Crystal	Symmetry	Case	Theory	Remark	Result
TiNiGe₂	P4/nmm, #129	(101) surface, film 10.1 angstroms in thickness	HISS	-	calculated energy gap 0.00 eV
InClBr₂	C2, #5	-	RS-DDH	-	calculated width of the largest electronic gap close to EF 4.801 eV; calculated gap between the highest occupied and lowest unoccupied levels 4.801 eV
Ca₂AgAl₇	C222, #21	-	r²SCAN	-	density of states within about 0.4 eV of the Fermi energy 0.243 states/eV per atom
RhTe6I3	R-3c	Ru substituting for Rh, 1 in 4	SCAN+rVV10	doubtful: it includes the strain energy of another functional's geometry	substitution energy 1.28 eV
IrWO₅	Amm2, #38	-	r²SCAN	-	lattice parameter along the a axis 3.762 Å; b-axis length 3.920 Å; unit-cell parameter c 12.34 Å
CsLi3Ta2Nb2S12	C2/m	-	GGA-PBEsol	-	ΔEf -0.99 eV atom⁻¹
L12 AuCu₃	Pm-3m, #221	point defect Fe_Cu, on 1 of 24 sublattice sites	optB88-vdW	-	density of states within about 0.4 eV of the Fermi energy 0.361 states/eV per atom; spin polarization around the Fermi energy -21.75 %; total spin magnetic moment of the cell 2.528 μB; maximum atom-resolved spin moment 2.699 μB
K₆AsBi	P-6m2, #187	-	GGA-PBEsol	-	ΔEf -0.35 eV atom⁻¹